Computed values

* Ti-Ag-Al compound TiAgAl2 [P4/mmm], (110) facet, 10.2 Å thick: GGA-PBEsol average nearest-neighbor distance 2.755 angstrom, film thickness measured between the outermost atomic centers 8.178 angstrom, closest atom–atom distance 2.734 angstrom
* In2NAs [P3m1], (11-20) surface, 7.7 Å film: GGA-PBEsol average nearest-neighbor distance 2.234 angstrom, film thickness measured between the outermost atomic centers 7.163 angstrom, closest atom–atom distance 2.070 angstrom
* ZrSiC2 [P63mc], (10-10) surface, 11.7 Å film: GGA-PBE (remark: doubtful: the cells may differ in a second way, such as a distortion that only some of them made, so their differences needn't come from the stated change) average nearest-neighbor distance 1.943 angstrom, film thickness measured between the outermost atomic centers 10.04 angstrom, closest atom–atom distance 1.784 angstrom
* TiSnO4 (titanium tin oxide) [Cmmm], (010) facet, 6.7 Å thick: GGA-PBE average nearest-neighbor distance 1.962 angstrom, film thickness measured between the outermost atomic centers 6.040 angstrom, closest atom–atom distance 1.852 angstrom
* beta-Sn3N4, (0001) facet, 6.9 Å thick: GGA-PBEsol average nearest-neighbor distance 2.058 angstrom, film thickness measured between the outermost atomic centers 7.332 angstrom, closest atom–atom distance 2.041 angstrom
* K2S3 [Cmc21], (100) surface, 7.3 Å film: GGA-PBE average nearest-neighbor distance 2.512 angstrom, film thickness measured between the outermost atomic centers 6.697 angstrom, closest atom–atom distance 2.084 angstrom
* TaVO5 [P21/m], (010) surface, 9.4 Å film: GGA-PBE average nearest-neighbor distance 1.780 angstrom, film thickness measured between the outermost atomic centers 8.544 angstrom, closest atom–atom distance 1.591 angstrom
* CdMgTe2 (cadmium magnesium telluride) [P3m1], (11-20) facet, 11.4 Å thick: GGA-PBEsol average nearest-neighbor distance 2.758 angstrom, film thickness measured between the outermost atomic centers 9.565 angstrom, closest atom–atom distance 2.714 angstrom
* AgInI4 [P2/m], sheet, 1 layer: PBE+D3(BJ) average nearest-neighbor distance 2.937 angstrom, thickness between the outermost atoms 3.545 angstrom, lattice parameter a 4.244 angstrom, cell parameter along the b axis 7.335 angstrom
* Sc2Sb2SeTe5 [Cm], (010) facet, 8.0 Å thick: GGA-PBEsol average nearest-neighbor distance 2.750 angstrom, film thickness measured between the outermost atomic centers 7.853 angstrom, closest atom–atom distance 2.593 angstrom
* alpha-SnSe [Pnma], sheet, 1 layer: rev-vdW-DF2 average nearest-neighbor distance 2.722 angstrom, thickness between the outermost atoms 2.804 angstrom, lattice parameter a 4.269 angstrom, cell parameter along the b axis 4.345 angstrom
* MgGaN [P4/nmm], (100) surface, 7.9 Å film: GGA-PBEsol average nearest-neighbor distance 1.928 angstrom, film thickness measured between the outermost atomic centers 6.737 angstrom, closest atom–atom distance 1.794 angstrom